DFT results

When Ta5Ga6 (Cmmm) (at 20 GPa) is calculated with N12, the near-Fermi-level density of states (DOS, window half-width ≈ 0.4 eV) is 0.409 states/eV per atom.

We ran DFT-PBEsol on PdGa5 (I4/mcm) (+4.5% shear strain between [110] and [001]) and found that its near-Fermi-level density of states (DOS, window half-width ≈ 0.4 eV) is 0.267 states/eV per atom, its strain energy is 3.478 meV atom⁻¹ and its shear stress is 1.478 GPa.

When TiMo3S2Te6 (P3m1) (at 4.5 GPa) is calculated with r²SCAN+rVV10, the atomic volume is 22.0 A^3/atom.

We ran DFT-PBEsol on LaNiGa3 (I4mm) and found that its near-Fermi-level density of states (DOS, window half-width ≈ 0.2 eV) is 0.496 states/eV per atom.

When NbO (P4/nmm) is calculated with PBEsol+DMFT, the maximum long-time d-shell magnetic moment in the paramagnetic phase is 0.142 Bohr magnetons, the largest unscreened (instantaneous) d-shell local moment is 1.582 Bohr magnetons and the ratio of the quasiparticle effective mass to the band mass is 1.125.

We ran HISS on Sr2AsF (R-3m) and found that its atomic volume is 26.1 A^3/atom.

When HgCl2 (Pnma) (+1.5% biaxial strain in the (100) plane) is calculated with DFT (LDA), the theoretical bandgap is 2.77 eV. Experiment gives unstrained HgCl2 (Pnma) a band gap of 4.4 eV.

When Cd3LaZr2 (P4/mmm) is calculated with DFT (LDA) (remark: doubtful: it includes the strain energy of another functional's geometry), the E_form is -0.17 eV/atom.